| formula | space group | experiment | functional | result |
|---|---|---|---|---|
| 9R-Si | - | Si (fcc, Fd-3m): linear thermal expansion coefficient = 2.5 10⁻⁶/K (293 K) | r2SCAN | fully quasi-harmonic mean linear thermal expansivity at T = 300 K computed with r2SCAN 2.9 10⁻⁶/K; degree of cancellation of the positive thermal expansivity contribution by negative-γ phonon modes at T = 300 K (r2SCAN meta-GGA) 27 %; minimum eigenvalue of the thermal expansion tensor at T = 300 K calculated with r2SCAN 2.8 10⁻⁶/K; largest principal thermal expansion coefficient at 300 K calculated with r2SCAN 3.0 10⁻⁶/K; difference between the largest and smallest axial coefficients of thermal expansion at 300 K from r2SCAN 0.2 10⁻⁶/K |
| rhombohedral V$_2$CrMnSi | R3m | - | r2SCAN | fully quasi-harmonic mean linear thermal expansivity at T = 300 K computed with r2SCAN 9.6 10⁻⁶/K; degree of cancellation of the positive thermal expansivity contribution by negative-γ phonon modes at T = 300 K (r2SCAN meta-GGA) 0.00 % |
| cubic In$_4$SbAs$_3$ | P$\bar{4}$3m | - | r2SCAN+rVV10 | fully quasi-harmonic mean linear thermal expansivity at T = 300 K computed with r2SCAN 5.3 10⁻⁶/K; proportion of the positive part of the thermal expansion coefficient α at 300 K cancelled by phonons with Grüneisen parameter γ < 0, from r2SCAN with van der Waals corrections 28 % |
| Mg2Cu3Zn | P63/mmc | - | r2SCAN | fully quasi-harmonic mean linear thermal expansivity at T = 300 K computed with r2SCAN 18.0 10⁻⁶/K; degree of cancellation of the positive thermal expansivity contribution by negative-γ phonon modes at T = 300 K (r2SCAN meta-GGA) 0.00 % |
| MoBO3 | R-3c, No. 167 | - | r2SCAN | fully quasi-harmonic mean linear thermal expansivity at T = 300 K computed with r2SCAN 3.5 10⁻⁶/K; degree of cancellation of the positive thermal expansivity contribution by negative-γ phonon modes at T = 300 K (r2SCAN meta-GGA) 7 % |
| orthorhombic CaB$_2$C$_{14}$ | Cmm2 | - | r2SCAN | fully quasi-harmonic mean linear thermal expansivity at T = 300 K computed with r2SCAN 0.0 10⁻⁶/K; degree of cancellation of the positive thermal expansivity contribution by negative-γ phonon modes at T = 300 K (r2SCAN meta-GGA) 100 % |
| Al2O3 | P-3m1 | Al2O3 (alumina): linear thermal expansion coefficient = 8.8 10⁻⁶/K (ceramic) | r2SCAN | fully quasi-harmonic mean linear thermal expansivity at T = 300 K computed with r2SCAN 4.2 10⁻⁶/K; degree of cancellation of the positive thermal expansivity contribution by negative-γ phonon modes at T = 300 K (r2SCAN meta-GGA) 4 % |
| rhombohedral YOF | - | - | r2SCAN | fully quasi-harmonic mean linear thermal expansivity at T = 300 K computed with r2SCAN 12.6 10⁻⁶/K; degree of cancellation of the positive thermal expansivity contribution by negative-γ phonon modes at T = 300 K (r2SCAN meta-GGA) 0.00 %; minimum eigenvalue of the thermal expansion tensor at T = 300 K calculated with r2SCAN 9.6 10⁻⁶/K; largest principal thermal expansion coefficient at 300 K calculated with r2SCAN 15.8 10⁻⁶/K; difference between the largest and smallest axial coefficients of thermal expansion at 300 K from r2SCAN 6.2 10⁻⁶/K |
| tetragonal BeSiN$_2$ | P$\bar{4}$m2 | - | r2SCAN | fully quasi-harmonic mean linear thermal expansivity at T = 300 K computed with r2SCAN 3.1 10⁻⁶/K; degree of cancellation of the positive thermal expansivity contribution by negative-γ phonon modes at T = 300 K (r2SCAN meta-GGA) 0.00 %; minimum eigenvalue of the thermal expansion tensor at T = 300 K calculated with r2SCAN 2.7 10⁻⁶/K; largest principal thermal expansion coefficient at 300 K calculated with r2SCAN 3.9 10⁻⁶/K |
| ZnB2O4 | I-4 | - | r2SCAN | fully quasi-harmonic mean linear thermal expansivity at T = 300 K computed with r2SCAN 4.0 10⁻⁶/K; degree of cancellation of the positive thermal expansivity contribution by negative-γ phonon modes at T = 300 K (r2SCAN meta-GGA) 2 % |
| hexagonal LiPd$_2$Be$_{15}$ | P$\bar{6}$m2 | - | r2SCAN | fully quasi-harmonic mean linear thermal expansivity at T = 300 K computed with r2SCAN 11.9 10⁻⁶/K; degree of cancellation of the positive thermal expansivity contribution by negative-γ phonon modes at T = 300 K (r2SCAN meta-GGA) 0.00 % |
| Nb3VNi2 | Fmm2 | - | r2SCAN | fully quasi-harmonic mean linear thermal expansivity at T = 300 K computed with r2SCAN 8.1 10⁻⁶/K; degree of cancellation of the positive thermal expansivity contribution by negative-γ phonon modes at T = 300 K (r2SCAN meta-GGA) 0.00 %; CTE-mismatch stress per kelvin on a Si substrate (r2SCAN CTE) 1.44 MPa/K |